DFT results

r2SCAN+rVV10 predicts that VS₂ (P6₃/mmc, no. 194) has a dNN(V–S) of 2.35 Å.
r2SCAN predicts that Y5O4F7 (C2) has a dNN(Y–O) of 2.16 Å and a dNN(Y–F) of 2.23 Å.
r2SCAN predicts that La3ScAs5 (P63/mcm) has a dNN(Sc–As) of 2.74 Å, a shortest As–As distance of 3.03 Å and a dNN(La–As) of 3.04 Å.
r2SCAN+rVV10 predicts that CdLiTeI (R3m, no. 160) has a dNN(Li–Te) of 2.74 Å, a dNN(Cd–Te) of 2.78 Å and a dNN(Li–I) of 2.79 Å.
r2SCAN+rVV10 gives LiTlTmCl5 (C2/c) a dNN(Li–Cl) of 2.34 Å, a dNN(Tm–Cl) of 2.58 Å and a dNN(Tl–Cl) of 3.13 Å.
r2SCAN+rVV10 gives C₁₅H₁₈FeLiN (P-1, no. 2) a dNN(C–H) of 1.08 Å, a shortest C–C distance of 1.43 Å, a dNN(C–N) of 1.46 Å, a dNN(Fe–C) of 1.99 Å and a dNN(Li–N) of 2.06 Å.
r2SCAN gives MoNb₅ (P4/mmm, no. 123) a dNN(Nb–Mo) of 2.79 Å and a shortest Nb–Nb distance of 2.84 Å.
r2SCAN predicts that Cu₇Pt₃ (C2/m, no. 12) has a dNN(Pt–Cu) of 2.55 Å and a shortest Cu–Cu distance of 2.57 Å.